[r²SCAN+rVV10] orthorhombic Nd₂GaSe (Cmcm): modulus of elasticity in shear = 42 GPa, Young's modulus E = 106 GPa